Simulation summary

crystal	space group	system	theory	surface energy [J/m²]
MgSb<sub>2</sub>O<sub>6</sub> (magnesium antimonate)	No. 136	(201) face	r2SCAN+rVV10	1.8
Cu3TaO4	C2/c	(111) surface	r2SCAN+U+rVV10	0.8